[r²SCAN+U] CoAl3O6 (space group R3, #146): G = 165 GPa, modulus of elasticity = 408 GPa
[HSE06] SrLaAgTe3 (space group Pnma, #62): calculated band gap Eg = 1.61 eV
[Boltzmann equation in r²SCAN] Cr2SiO5 (space group P-1, #2), temperature: 600: mean fractional phonon linewidth at T = 600 K from r²SCAN Boltzmann transport calculations = 1.52 %, fraction of the phonon thermal conductivity carried by interband tunneling at 600 K (r2SCAN BTE) = 5.26 %
[r²SCAN] B2O3NH3 (space group R3, #146): K0 = 71 GPa
[Meep, on r²SCAN+U with the gap of HSE06] tenorite (CuO): wire-grid polarizer extinction ratio at 248 nm = 20.6 dB, transmittance of the wire-grid polariser at a wavelength of 248 nm = 52 %
[rev-vdW-DF2] TlBaPbBiAsF5 (space group P3m1, #156): total magnetic moment per atom = 0.00 μB per atom
[HSE06] YSbO3 (space group R-3, #148): atomic volume = 26.1 Å^3/atom
[r²SCAN] Ba2C3 (space group I-43d, #220): density ρ = 4.73 g/cm3, E_hull (compound itself excluded from the hull) = 46 meV atom⁻¹, cohesive energy of the solid = 5.47 eV/atom, DOS at the Fermi level = 0.40 per eV per atom